{"formula": "ordered WS0.5Se1.5", "sg": "P3m1, trigonal", "case": "substitutional Mo on the W site (site 4 of 4), sublattice concentration 1/12", "xc": "optPBE-vdW", "remark": "doubtful: it includes the strain energy of another functional's geometry", "substitution energy [eV]": -0.4}
{"formula": "In2PBi", "sg": "I-42d, tetragonal", "case": "substitutional Sb on the Bi site, sublattice concentration 1/8", "xc": "vdW-DF-C09", "remark": "doubtful: it includes the strain energy of another functional's geometry", "substitution energy [eV]": -0.3}
{"formula": "Mg3HfAu4", "sg": "P4/mmm, tetragonal", "case": "substitutional Cd on the Mg site (site 1 of 2), sublattice concentration 1/12", "xc": "mBEEF", "remark": "doubtful: it includes the strain energy of another functional's geometry", "substitution energy [eV]": 1.1}
{"formula": "B11 TiAu", "sg": "P4/nmm, tetragonal", "case": "substitutional Ge on the Au site, sublattice concentration 1/16", "xc": "HSE", "substitution energy [eV]": 0.3}
{"formula": "In5GaP4As2", "sg": "P-4m2", "case": "S substituting for P (next to 4 In), 1 in 8", "xc": "GGA-PBEsol", "substitution energy [eV]": 0.0}
{"formula": "GeHfO3", "sg": "R3m", "case": "Ta substituting for Hf, 1 in 9", "xc": "GGA-PBEsol", "remark": "doubtful", "substitution energy [eV]": 3.3}
{"formula": "Ag3NO3Se", "sg": "R3c, rhombohedral", "case": "substitutional Mn on the Ag site, sublattice concentration 1/12", "xc": "GGA-PBEsol", "substitution energy [eV]": -0.6}
{"formula": "Y2PtSi3", "sg": "P6/mmm", "case": "Zn substituting for Si, 1 in 12", "xc": "optB88-vdW", "remark": "doubtful: it includes the strain energy of another functional's geometry", "substitution energy [eV]": 0.6}
{"formula": "HfPt2SSe5", "sg": "P3m1, trigonal", "case": "substitutional Te on the Se site (site 5 of 5), sublattice concentration 1/20", "xc": "rVV10", "substitution energy [eV]": 0.8}
{"formula": "ScAlO3 perovskite", "sg": "Pnma", "case": "Ba substituting for Sc, 1 in 8", "xc": "r²SCAN", "remark": "doubtful: two programs disagree under PBEsol", "substitution energy [eV]": 6.9}
{"formula": "CaB2H8", "sg": "P4_2/m, tetragonal", "case": "substitutional Ba on the Ca site, sublattice concentration 1/4", "xc": "OFR2", "substitution energy [eV]": -0.4}
{"formula": "ScAlTiO5", "sg": "Cmc21", "case": "N substituting for O (site 4 of 5), 1 in 30", "xc": "SevenNet-0 (machine-learned potential)", "substitution energy [eV]": 4.7}
{"formula": "SrCuO2", "sg": "Cmcm, orthorhombic", "case": "substitutional Lu on the Sr site, sublattice concentration 1/8", "xc": "HSE", "remark": "doubtful: the cells may differ in a second way, such as a distortion that only some of them made, so their differences needn't come from the stated change", "substitution energy [eV]": -1.6}
{"formula": "AgCuAu2Sn2", "sg": "C2/m, monoclinic", "case": "substitutional Pd on the Ag site, sublattice concentration 1/6", "xc": "HSE", "substitution energy [eV]": -1.0}
{"formula": "Y4InSe3", "sg": "I4/mmm, tetragonal", "case": "substitutional P on the Se site (site 2 of 2), sublattice concentration 1/15", "xc": "PET-MAD-S 1.6 (machine-learned potential)", "substitution energy [eV]": 0.2}
{"formula": "MgCu2SiSe4", "sg": "Pmn2_1, orthorhombic", "case": "substitutional Bi on the Si site, sublattice concentration 1/4", "xc": "HSE", "substitution energy [eV]": 1.9}
{"formula": "ordered Mg0.5Hg0.25Zn0.25Te", "sg": "Pm, monoclinic", "case": "substitutional I on the Te site (next to 1 Hg, 1 Mg and 2 Zn), sublattice concentration 1/16", "xc": "PET-OMat-S (machine-learned potential)", "substitution energy [eV]": 0.1}
{"formula": "Ba2ZnAs2", "sg": "C2/c, monoclinic", "case": "substitutional Ga on the Zn site, sublattice concentration 1/6", "xc": "SevenNet-0+D3(BJ) (machine-learned potential)", "substitution energy [eV]": 0.0}
{"formula": "Zr2InC", "sg": "R-3m, rhombohedral", "case": "substitutional Ag on the In site, sublattice concentration 1/7", "xc": "GGA-PBEsol", "substitution energy [eV]": 0.9}
{"formula": "Rb2ZnGeSe4", "sg": "I-42m", "case": "Al substituting for Zn, 1 in 4", "xc": "GGA-PBEsol", "substitution energy [eV]": 0.0}
{"formula": "YPdZnGe2", "sg": "I-4m2", "case": "Cu substituting for Pd, 1 in 5", "xc": "r²SCAN", "substitution energy [eV]": 1.0}
{"formula": "V6PtIn", "sg": "Pm-3, cubic", "case": "substitutional Pd on the Pt site, sublattice concentration 1/4", "xc": "r²SCAN", "substitution energy [eV]": 1.5}
{"formula": "alpha′-Ag3In", "sg": "Pm-3m, cubic", "case": "substitutional Bi on the In site, sublattice concentration 1/8", "xc": "MS1", "remark": "doubtful: it includes the strain energy of another functional's geometry", "substitution energy [eV]": 0.7}
{"formula": "CaPtPdIn", "sg": "F-43m, cubic", "case": "substitutional Hf on the Ca site, sublattice concentration 1/8", "xc": "OFR2", "remark": "doubtful: it includes the strain energy of another functional's geometry", "substitution energy [eV]": -1.1}
{"formula": "Sc3Rh2In3", "sg": "P-62m, hexagonal", "case": "substitutional Ag on the Rh site, sublattice concentration 1/6", "xc": "GGA-PBEsol", "remark": "doubtful", "substitution energy [eV]": 0.9}
{"formula": "ordered Sc0.5Ga0.125Al0.375N", "sg": "Cm, monoclinic", "case": "substitutional Y on the Sc site (site 4 of 4), sublattice concentration 1/8", "xc": "r²SCAN", "substitution energy [eV]": 0.9}
{"formula": "6H-zinc(II) sulfide", "sg": "P6_3mc, hexagonal", "case": "substitutional As on the Zn site (site 2 of 3), sublattice concentration 1/24", "xc": "MS-PBEl", "remark": "doubtful: it includes the strain energy of another functional's geometry", "substitution energy [eV]": 3.8}
{"formula": "Hf2TaPt9", "sg": "P4/mmm", "case": "Zr substituting for Hf, 1 in 4", "xc": "GGA-PBEsol", "substitution energy [eV]": 0.1}
{"formula": "SrMgPdZn", "sg": "R3m, rhombohedral", "case": "substitutional Ca on the Sr site, sublattice concentration 1/13", "xc": "PET-OMAD-S (machine-learned potential)", "substitution energy [eV]": 0.1}
{"formula": "Ca2MgCu3Sn4", "sg": "C222", "case": "Hf substituting for Ca, 1 in 6", "xc": "r²SCAN", "substitution energy [eV]": 2.0}
{"formula": "Ag2SnTe3", "sg": "Cc, monoclinic", "case": "substitutional S on the Te site (site 3 of 3), sublattice concentration 1/18", "xc": "HSE", "substitution energy [eV]": -0.1}
{"formula": "Cu2SiSe3", "sg": "Imm2, orthorhombic", "case": "substitutional As on the Se site (next to 3 Cu and 1 Si), sublattice concentration 1/15", "xc": "DFT-LDA", "remark": "doubtful: it includes the strain energy of another functional's geometry", "substitution energy [eV]": 1.0}